First-principles data

Q: What does rMS-RPBEl give for the ZnAl3 (1 1 0) surface (No. 123) (6.0 Å thin film) (remark: doubtful: it includes the strain energy of another functional's geometry)?
A: The surface energy is 1.0 J/m2.

Q: What does DFT (PBEsol) give for a neutral Ga-on-P antisite (site 2 of 6) in Ga7P6Sb (R3m) (42-atom cell) (remark: doubtful: the moment doesn't fit the electron count, so bands are partly filled on this k-mesh)?
A: The net spin moment of the cell is 0.734 μB and the largest spin moment on one atom is 0.067 μB.

Q: What does DD-r2SCANH give for AlIn3Br12 (C2)?
A: The computed band gap is 5.0 eV.

Task: estimate the r2SCAN meta-GGA result for the Cr_Mn defect (site 1 of 2) in MnNi5 (No. 69) (1 of 8 replaced) (remark: doubtful).
Answer: lattice constant a 5.000 Å, lattice constant b 5.001 Å, lattice constant c 20.96 Å, mean distance from the doped site to its 12 nearest neighbours 2.530 Å and change in volume per atom 0.077 %

Q: What does OFR2 give for BaPdAgZn (No. 160)?
A: The computed band gap is 0.0 eV.

Task: estimate the MACE-MPA-0 (machine-learned potential) result for the (001) surface of Ti2Ni3 (Cmcm) (4.3 Å film).
Answer: surface energy 1.6 J/m2

Q: What does r2SCAN+D3(BJ)-ATM give for RbSr2TaO5 (No. 71)?
A: The volume is 16 Å³/atom.

Q: What does PBEsol+D3(BJ) give for Bi3SbSTe5 (Cm)?
A: The computed widest gap near the Fermi level is 0.300 eV and the computed gap between filled and empty levels is 0.300 eV.

Q: What does PBEsol+D3(BJ) give for CaCuAuSiSe4 (No. 5) (remark: doubtful: it relaxed to a cell whose proportions differ from the given one's by over 8%)?
A: The energy of mixing from CaAu2SiSe4 and CaCu2SiSe4 in the I222 structure is 0.936 meV/atom.

Task: estimate the HSE06 hybrid DFT result for a thin film exposing the (010) face of Al2Si2O7 (ca. 12 Å thick, in the ordered crystal's own setting, outermost Al sites occupied by Ga).
Answer: computed smallest direct gap 5.944 eV

Task: estimate the HSE06 hybrid DFT result for InAl3B4As8 (No. 8).
Answer: density of states within about 0.4 eV of the Fermi level 0.034 states/eV per atom

Task: estimate the DFT (PBEsol) result for the neutral Vac_Si defect (next to 8 Mo and 2 P) in Mo10Si5P (No. 5) (32 atoms per supercell).
Answer: density of states within about 0.4 eV of the Fermi level 0.684 states/eV per atom

Q: What does vdW-DF3-opt2 give for a neutral C vacancy (site 1 of 5) in Si7C5 (Pm) (48-atom cell, Si-rich) (remark: doubtful: it includes the strain energy of another functional's geometry)?
A: The defect formation energy is 1.8 eV.

Task: estimate the MACE-MPA-0 (machine-learned potential) result for the neutral Vac_O defect (site 2 of 4) in SrCaU2O8 (No. 10) (24-atom host supercell, chemical potentials taken from the elemental phases).
Answer: defect formation energy 2.1 eV

Q: What does optB88-vdW give for Sc substituting for Ti in TiPd2Au4 (C2/m) (1 in 4) (remark: doubtful: it includes the strain energy of another functional's geometry)?
A: The substitution energy is -1.2 eV.

Q: What does r2SCAN+D3(BJ) give for the neutral Va_Hf defect (site 3 of 4) in Hf4VS9Te (No. 156) (45-atom host supercell, chemical potentials taken from the elemental phases) (remark: doubtful: the cells may differ in a second way, such as a distortion that only some of them made, so their differences needn't come from the stated change)?
A: The defect formation energy is 8.0 eV.